## ZrTiVSi3 [Amm2, orthorhombic], +1.5% shear deformation between [001] and [010]
AM05 results
density of states N(E) averaged over approximately EF ± 0.2 eV: 0.479 states/eV per atom
E_strain: 1.258 meV per atom
shear stress σs: 1.777 GPa

## RuNbO4 [Cmmm, orthorhombic], (100) in-plane biaxial strain of +2.4%
revPBE results
magnetic moment per atom: 0.03 μ_B/atom